Computed values

formula & case & theory & remark & result \\
\hline
polar orthorhombic (Pca21) HfO2 with Bi on 12.5% of the cation sites and compensating vacancies on 3.12% of the O sites & stress-free, one quasi-random Hf28Bi4O62 cell, single domain, axis 1 the long one and 3 along the polarization as counted from fluorite & r2SCAN & not checked against measurements & piezoelectric constant e33 -1.37 C/m²; piezoelectric constant e31 -2.17 C/m²; piezoelectric constant e32 -1.50 C/m²; piezoelectric constant e15 -0.48 C/m²; piezoelectric constant e24 0.54 C/m² \\
Cu(100) surface carrying 23.7 adsorbed hydrogen atoms per nm², with no termination before adsorption & reaction H(g) → H(surface), 1.01 nm² cell & rev-vdW-DF2//r2SCAN+rVV10 & r2SCAN+rVV10 missed its lab check; a rebuilt layer, which a real surface needn't reach & mean reaction energy (from zero up to this coverage) -2.38 eV \\
amorphous Ga-Zn oxide (Ga:Zn = 1:2) & Zn atom (bonded to 4 O; 3.10 Å from the defect) at interstitial H (charge -1; as H on metal; nearest metals Zn at 1.7 Å, Zn at 1.7 Å, Zn at 2.8 Å, Ga at 2.8 Å and Zn at 3.1 Å) & r2SCAN & not checked against measurements; a learned potential made the glass; usually not the lowest form at this charge; without the cell's charged background, about 0.2 eV higher per unit of positive charge; with the core hole its sign may differ & initial-state Zn 1s binding-energy shift (relative to its element's mean in the defect-free film) -0.27 eV; initial-state Zn 1s binding-energy shift (relative to the same atom without the defect) -0.02 eV \\
amorphous In-Ga-Zn-O (In:Ga:Zn = 3:1:2) & O vacancy (charge +1; the missing O was bonded to 1 In, 1 Ga and 2 Zn; nearest metals Ga at 1.8 Å, In at 2.0 Å, Zn at 2.6 Å, Zn at 2.8 Å and Zn at 2.9 Å) & LAK on r2SCAN geometries & not checked against measurements; a learned potential made the glass; the structure isn't a minimum in HSE06; this form is never the stable one in HSE06 & standard deviation of the whole ESR pattern from In, Ga and H hyperfine splittings 98.7 mT; standard deviation of the whole ESR pattern from In, Ga and H hyperfine splittings (without the nucleus that adds most) 55.7 mT; participation ratio of the spin (as a share of a cell of about 170 atoms) 0.049 \\